Simulation summary

compound; space group; functional; result
Cu2Ni6N; Fm-3m, No. 225; DFT (r2SCAN); "PDOS(EF) of nickel 3d orbitals per eV per atom of Ni 0.74; PDOS(EF) of copper 3d orbitals per eV per atom of Cu 0.34; PDOS(EF) of nitrogen 2p orbitals per eV per atom of N 0.27"
Sn2AlBa; Cmcm, No. 63; DFT (r2SCAN); "plasma frequency 4.52 eV; root mean square (RMS) electron velocity on the Fermi surface 8.02 ×10⁵ m/s; ρ·λ 22.6 ×10⁻¹⁶ Ω m²; smallest intraband plasma frequency 1.17 eV; maximum plasma frequency 5.85 eV; ρ0λ along the best axis 13.3 ×10⁻¹⁶ Ω m²"
Pd7Mn; Cmmm, No. 65; DFT (r2SCAN); total magnetic moment per atom 0.82 Bohr magnetons per atom
GeVTe3; P-1, No. 2; hybrid DFT (HSE06); calculated lowest direct bandgap 0.90 eV
PbK2GeBr6; R3, No. 146; r²SCAN+rVV10; "hole effective mass mh* in the (001) plane 0.27 m_0; hole effective mass along [001] 0.31 m_0"
IrNi3; Pmm2, No. 25; DFT (r2SCAN); "spectral width of the hyperbolic regime 0.00 eV; mean imaginary dielectric constant ε₂ due to interband transitions at wavelengths of 800 to 2500 nm 60"
Sn2Al3NiCa3; P-62m, No. 189; DFT (r2SCAN); "EFG tensor eigenvalue Vzz for Ca -0.87 ×10²¹ V/m²; Ca-site field-gradient asymmetry parameter 0.15; Ca quadrupolar coupling constant CQ (absolute value) 0.856 MHz; highest nuclear quadrupole resonance frequency of calcium 0.183 MHz; EFG tensor eigenvalue Vzz for Ni 3.33 ×10²¹ V/m²; Ni-site field-gradient asymmetry parameter 0.00"
Hg3S2; Fdd2, No. 43; r²SCAN+rVV10; "E above hull 94 meV atom⁻¹; energy of cohesion 1.78 eV/atom; mass per unit volume 8.32 g cm⁻³; formation energy with SOC -0.095 eV/atom"
Sn3IrLa2; Cm, No. 8; DFT (r2SCAN); "minimum Ir–Sn interatomic distance 2.64 Å; minimum La–Ir interatomic distance 3.01 Å; minimum La–Sn interatomic distance 3.26 Å"
InHg2Li8; R-3m, No. 166; DFT (r2SCAN); density of states at the Fermi energy 0.36 per eV per atom
SnNa2Br6; P-31m, No. 162; hybrid DFT (HSE06); calculated bandgap 2.95 eV
ZnCu3Ca4; Pmm2, No. 25; DFT (r2SCAN); volume per atom 24.2 Å3/atom
RuMnCuO6; P-31c, No. 163; r²SCAN+U; "minimum Mn–O interatomic distance 1.89 Å; minimum Ru–O interatomic distance 1.92 Å; minimum Cu–O interatomic distance 2.04 Å"
Y6SeS5; C2/m, No. 12; DFT (r2SCAN); "unscreened plasma energy of the conduction electrons 4.55 eV; minimum Drude plasma frequency over polarization directions 3.55 eV; ħω of the lowest plasmon 2.99 eV; transparency bandwidth above the plasmon resonance 0.00 eV; localized surface plasmon resonance quality factor −ε1/ε2 at 633 nm 2.6; solar absorptance αs (opaque) 27 %"
Ga2TiSc; P4/mmm, No. 123; DFT (r2SCAN); "minimum Ti–Ga interatomic distance 2.80 Å; Sc–Sc nearest-neighbor distance 2.91 Å"
Y2As4O9; P-1, No. 2; DFT (r2SCAN); "elastic constant C24 -8.0 GPa; elastic constant C25 -0.6 GPa; elastic constant C26 0.7 GPa; elastic constant C34 -8.3 GPa; elastic constant C35 13.8 GPa; elastic constant C36 -1.5 GPa"
PtNiSb; P21/m, No. 11; DFT (r2SCAN); "imaginary part of the interband dielectric function at 0.5 eV 27; imaginary part of the interband dielectric function at 0.75 eV 26; imaginary part of the interband dielectric function at 1 eV 25; imaginary part of the interband dielectric function at 1.25 eV 25; imaginary part of the interband dielectric function at 1.5 eV 22; imaginary part of the interband dielectric function at 2 eV 18"
ZnAuMg; Cmcm, No. 63; DFT (r2SCAN); "average Bader volume per Mg atom 6.4 Å^3; average Bader volume per Au atom 30.5 Å^3; average Bader volume per Zn atom 15.6 Å^3"
Fe3Sr2O3S2; Pbam, No. 55; DFT (r2SCAN); paramagnetic Curie–Weiss temperature -452 K
Cr2VS4; C2/m; DFT (r2SCAN); "hole effective mass at 7° from the a* axis 1.1 m_0; m*h,b 1.1 m_0; hole effective mass at 7° from the c axis 1.6 m_0"
C12H9Cl5FeN3P3; P21/m, No. 11; r²SCAN+rVV10 shifted to the HSE06 gap; "optical absorption edge at 1 μm⁻¹ (direct transitions only) 3.73 eV; calculated absorption edge offset above Eg 0.04 eV; optical absorption edge at 10 μm⁻¹ (direct transitions only) 3.78 eV; absorption coefficient at 589 nm from direct transitions 0.00 per μm; ideal PCE at 0.5 μm absorber thickness (direct transitions only) 0.5 %"
Pd2Ca2Sb; C2/c, No. 15; DFT (r2SCAN); N(EF) with SOC 0.37 per eV per atom
La3CSe2; Fddd, No. 70; r²SCAN+rVV10; "n(La 5d) per atom summed over filled states 1.9; n(La 4f) per atom summed over filled states 0.2; DOS-weighted average of E − EF over occupied La 4f states -2.28 eV; n(C 2p) per atom summed over filled states 3.2; DOS-weighted average of E − EF over occupied C 2p states -1.51 eV; n(Se 4p) per atom summed over filled states 4.5"
C4H6Cl4N2Zr; P21/c, No. 14; r²SCAN+rVV10; "⟨q_Bader⟩(Zr) 2.51 e; ⟨q_Bader⟩(C) 0.54 e; ⟨q_Bader⟩(N) -1.45 e; ⟨q_Bader⟩(H) 0.13 e; ⟨q_Bader⟩(Cl) -0.64 e"